Calculated properties

| crystal | space group | case | theory | ²⁷Al CQ [MHz] | spin density integrated over the atom's Voronoi cell [electrons] |
|---|---|---|---|---|---|
| α-Al2O3 | R-3c | Be on Al's site, charge 0, spin 1/2, about C1 symmetry, nucleus: Al with 6 O at 1.86 to 2.00 Å, 2.0 Å from the atom with the most spin | r2SCAN on HSE06 geometries | 3.47 | -0.006 |